DFT results

compound  system  theory  remark  stable charge state at the VBM of amorphous In2O3 [e]  stable charge state at the CBM of amorphous In2O3 [e]
Ti_In with added H near the a-HfO2/a-In2O3 interface  3.0 Å into the amorphous In2O3 from interface 1  r²SCAN  one site in one model; shallow levels aren't counted  4  2